DFT results

1. barium nickel tin fluoride Ba₈Ni₇SnF₃₂ [P1]: r2SCAN+U cell volume per atom 15.0 A^3/atom